Simulation summary

At the r²SCAN level, As₄B₂Ga₃Sb (R3m, no. 160) shows a D_calc of 5.410 g/cc, a mean distance to the closest neighbouring atom of 2.249 Å, a lattice parameter along the a axis of 3.828 Å, a lattice parameter c of 47.32 Å and an average nearest-neighbor distance at the 4-coordinate B site of 2.257 Å.